First-principles data

| Crystal | Symmetry | Method | Remark | E$_{f}$ [eV/atom] | experiment |
|---|---|---|---|---|---|
| MnCo | Pnma, no. 62 | DFT (PBEsol) | - | -0.07 | - |
| TiTa$_{2}$VC$_{4}$ | R3m, no. 160 | r2SCAN meta-GGA | - | -0.77 | - |
| Au$_{5}$In$_{4}$Bi | P3m1, no. 156 | BEEF-vdW | - | -0.07 | - |
| CrGa$_{2}$Bi$_{2}$ | Ibam, no. 72 | r2SCAN meta-GGA | doubtful: it includes the strain energy of another functional's geometry | 0.10 | - |
| LaSnAgN | Cmcm, no. 63 | r2SCAN meta-GGA | - | -0.25 | - |
| Zr2PdNiCu2In2 | P-4m2 | r2SCAN meta-GGA | - | -0.46 | - |
| C$_{7}$H$_{4}$Br$_{2}$S | P2$_{1}$/m, no. 11 | SevenNet-0+D3(BJ) (machine-learned potential) | doubtful: it relaxed to a cell whose proportions differ from the given one's by over 8% | 0.02 | - |
| IrTeBr | Pmmn, no. 59 | r2SCAN+D3(BJ) | - | -0.40 | - |
| Cu3ZnAl2 | Imma | AM05 | doubtful: it includes the strain energy of another functional's geometry | -0.19 | - |
| cubic PbHfO$_{3}$ | - | SevenNet-l3i5 (machine-learned potential) | - | -2.55 | - |
| B$_{13}$P$_{2}$ | R$\bar{3}$m, no. 166 | RPA@r2SCAN | - | 0.07 | formation enthalpy -167 kJ/mol (298 K) |
| TiSiC$_{2}$ | P6$_{3}$mc, no. 186 | DFT-LDA | - | -0.07 | - |
| ZnPb3S3Se | R3m | LAK | doubtful: it includes the strain energy of another functional's geometry | -0.63 | - |
| Ga$_{2}$B$_{4}$N$_{5}$P | P3m1, no. 156 | rVV10 | - | 0.09 | - |
| Nb$_{3}$MoRu$_{2}$ | P4/mmm, no. 123 | r2SCAN+rVV10 | - | -0.26 | - |
| Li$_{2}$SiSe$_{2}$S | Cmc2$_{1}$, no. 36 | vdW-DF2 | - | -1.02 | - |